| Formula | Symmetry | Case | Functional | Local magnetic moment on Mo [μ_B] |
|---|---|---|---|---|
| Cu (copper) | Fm-3m | molybdenum as a solute on the (111) face, unreconstructed, with the A step (close-packed, with a square microfacet), on the vicinal (557) surface with terraces 12.4 Å wide, one Mo per 7.6 Å of step, with Mo attached to the step as an adatom | DFT-PBEsol | 2.8 |
| Ru | P63/mmc | solute Mo on the (0001) surface, unreconstructed, with the B step (close-packed, with a triangular microfacet), on the vicinal (01-19) surface with terraces 10.5 Å wide on average, between A and B steps in turn, one Mo per 8.1 Å of step, with Mo in place of a top-layer Ru atom at the step's foot | DFT-PBEsol | 0.0 |